hexagonal HfPtSi in P-62m was studied in MACE-MPA-0 (machine-learned potential), where its bulk modulus K equals 191 GPa.
orthorhombic zinc metagermanate in Amm2 (under uniaxial strain of +2.4% in the [010] direction) was studied in PBEsol, where its frequency of the lowest Γ-point optical mode (negative values denote imaginary frequencies) equals 75.16 cm-1, its one-third of the trace of the high-frequency dielectric tensor equals 3.463 and its n_avg (long-wavelength limit, mean over directions) equals 1.861.
zinc blende indium phosphide (strained +3.6% in shear between [001] and [110]) was studied in HSE06, where its frequency of the lowest Γ-point optical mode (negative values denote imaginary frequencies) equals 296.3 cm-1.
Within PBEsol, Ta4WMoCu2 in Amm2 (remark: without LO-TO splitting) is found to have a highest Γ-point phonon frequency of 229 cm-1.
Within LDA, rhombohedral Sn5S2Se2Te in R3m is found to have an E_form of -0.38 eV atom⁻¹.
monoclinic In4TeSe2S in Pm was studied in r2SCAN+D3(BJ), where its E_form equals -0.62 eV atom⁻¹.
orthorhombic Zr2Zn3Ge in Pmm2 was studied in SevenNet-0 (machine-learned potential), where its bulk modulus K equals 108 GPa.
triclinic CaMg2Al2Se6 in P1 was studied in PBEsol, where its aggregate shear-wave velocity V_S equals 1.848 km/s and its Debye characteristic temperature from elastic data equals 204.4 K.
Within LDA (VWN), trigonal HfSSe in P3m1 (pressurized to 8 GPa) is found to have a computed energy band gap of 0.00 eV.
Within LDA, Ga4Se5S in Cm (remark: doubtful) is found to have a directionally averaged hole effective mass (harmonic mean) of 0.736 m_e.
triclinic CdHg2S3 in P1 was studied in PET-OMat-S+D3(BJ) (machine-learned potential), where its volume per atom equals 22.7 Å³/atom.
Within BLYP, orthorhombic RbO in Immm is found to have a directionally averaged hole effective mass (harmonic mean) of 3.374 m_e.
cubic TaMoNiAl in F-43m was studied in PET-OMat-S (machine-learned potential), where its isotropic aggregate V_P equals 5.235 km/s, its aggregate shear-wave velocity V_S equals 2.626 km/s and its Debye characteristic temperature from elastic data equals 356.3 K.
monoclinic Sc2AlInO6 in P21/c was studied in r2SCAN+rVV10, where its E_form equals -3.20 eV atom⁻¹.
Within HSE06, triclinic MgGa2S3Se in P1 is found to have a frequency of the lowest Γ-point optical mode (negative values denote imaginary frequencies) of 98.10 cm-1.
Within r2SCAN, Mg2Cd2HgTe5 in R3m (at 3 GPa) is found to have a computed energy band gap of 1.09 eV.